First-principles data

Ti2SnS2SeTe3 (P1) / HSE06+D3(BJ) (remark: doubtful: it includes the strain energy of another functional's geometry) / energy of mixing from Ti3S2SeTe3 and Sn3S2SeTe3 in the R3 structure 58.75 meV/atom